First-principles data

Crystal, Functional, Remark, Result
one Ni atom on free-standing monolayer 1H-MoSe2 with a vacancy of one Mo and three of its Se neighbours (cut from the upper face), HSE06+rVV10 on r2SCAN+rVV10 geometries, the same calculation in r2SCAN+rVV10 missed its lab check, depth of the deepest binding site below the free-atom energy (positive if bound) 4.22 eV; energy at the global minimum site vs. adatom on the pristine sheet -2.25 eV
one Ni atom on free-standing monolayer 1H-WS2 with one S vacancy in the upper face, rev-vdW-DF2 on r2SCAN+rVV10 geometries, the same calculation in r2SCAN+rVV10 missed its lab check, "depth of the deepest binding site below the free-atom energy (positive if bound) 4.43 eV; ETS (through-sheet penetration, free atom = 0) 0.37 eV; energy at the global minimum site vs. adatom on the pristine sheet -1.27 eV; energy of the penetration transition state referenced to the adatom on the pristine sheet 3.54 eV"